Simulation summary

| Formula | Symmetry | Case | Functional | Result |
|---|---|---|---|---|
| Mn-Co-Al compound MnCo5Al4 | R-3m | double counting: fixed, bands: r2scan, kelvin: 600 | r2SCAN+DMFT at 600 K with a fixed double counting, paramagnetic | DMFT-calculated electronic gap of the paramagnet 0.0 eV; largest long-time local moment (z component, paramagnetic DMFT) 3.30 Bohr magnetons; largest DMFT instantaneous on-site magnetic moment (z component) 3.51 Bohr magnetons |
| Fe-Co compound FeCo7 | Im-3m | double counting: fixed, bands: pbesol, kelvin: 600 | PBEsol+DMFT at 600 K with a fixed double counting, paramagnetic | DMFT-calculated electronic gap of the paramagnet 0.0 eV; largest long-time local moment (z component, paramagnetic DMFT) 2.33 Bohr magnetons; largest DMFT instantaneous on-site magnetic moment (z component) 2.64 Bohr magnetons |
| Fe-Ir compound Fe5Ir | P-62m | double counting: fixed, bands: pbesol, kelvin: 600 | PBEsol+DMFT at 600 K with a fixed double counting, paramagnetic | DMFT-calculated electronic gap of the paramagnet 0.0 eV; ratio of the DMFT effective mass to the band mass 3.66; Sommerfeld parameter γ per f.u. in dynamical mean-field theory (DMFT) 87.8 mJ/(mol K²); largest long-time local moment (z component, paramagnetic DMFT) 1.76 Bohr magnetons; largest DMFT instantaneous on-site magnetic moment (z component) 2.42 Bohr magnetons |
| Ti3FeAs2 (titanium iron arsenide) | P21/m | double counting: fixed, bands: r2scan, kelvin: 600 | r2SCAN+DMFT at 600 K with a fixed double counting, paramagnetic | DMFT-calculated electronic gap of the paramagnet 0.0 eV; long-time μ_loc (DMFT) 1.63 Bohr magnetons; instantaneous local moment (DFT+DMFT) 2.213 Bohr magnetons |